First-principles data

Ti2HgCl4 (space group No. 12), at 0.5 GPa / DFT-r2SCAN / calculated minimum direct band gap: 0.401 eV
SbN9 (space group No. 148), at 4 GPa / HSE06+D3(BJ) / calculated minimum direct band gap: 3.307 eV